Calculations on a v(Co)[0] center (next to 4 Co, 4 Ru and 4 W) in Co3Ru3WTi [P4mm, tetragonal] (32-atom cell) with DFT (r2SCAN) yield a density of states within about 0.4 eV of the Fermi level of 1.062 states/eV per atom.